First-principles data

Sn2La4O [#11]; r2SCAN meta-GGA; N(EF): 0.38 per eV per atom
La4Co3O10 [Fmm2]; r2SCAN+U; N(EF): 0.060 per eV per atom
PtEr [#62]; r2SCAN meta-GGA; N(EF): 0.52 per eV per atom
Sr6Pd5 [Immm]; r2SCAN meta-GGA; N(EF): 0.30 per eV per atom
SnCr3Cu2S8 [#166]; r2SCAN meta-GGA; N(EF): 0.38 per eV per atom
Sn2Au2Ca3 [#12]; r2SCAN meta-GGA; N(EF): 0.30 per eV per atom
AmTl3Se3 [#11]; r2SCAN+rVV10; N(EF): 0.38 per eV per atom
NpAsS [#11]; r2SCAN meta-GGA; N(EF): 0.11 per eV per atom
YRu2Ge2B [P4/mmm]; r2SCAN meta-GGA; N(EF): 0.41 per eV per atom
SrMgAg2Al2 [P-3m1]; r2SCAN meta-GGA; N(EF): 0.37 per eV per atom
AmTl3S3 [#11]; r2SCAN+rVV10; N(EF): 0.39 per eV per atom
AmZnCsTe3 [#63]; r2SCAN+rVV10; N(EF): 0.41 per eV per atom